## a free film of brookite (Pbca) TiO2, with water at a chemical potential of -1.0 eV from a free molecule's energy at 0 K, from bulk and surface energies alone
r2SCAN on r2SCAN+rVV10 geometries results
remark: the same calculation in r2SCAN+rVV10 missed its lab check; probably wrong, as the bulk phases come out in the wrong order
thickness above which it is more stable than the rutile (P42/mnm) phase (at that phase's density): 4.1 nm